Simulation summary

rev-vdW-DF2 run on single Zn adatom on unpassivated Ti-terminated TiN(111) (remark: the same calculation in r2SCAN+rVV10 missed its lab check on metal adatoms) finished: Eb of the adatom relative to the free atom (negative = bound) = -1.582 eV
r2SCAN+rVV10 run on single Ta adatom on bare θ-TaN(0001), ending in Ta, unreacted with the surface (remark: this method missed its lab check; the program warned about an electronic state; the slab's magnetism may be an artefact) finished: E_bind vs. free atom (> 0 if bound) = 7.05 eV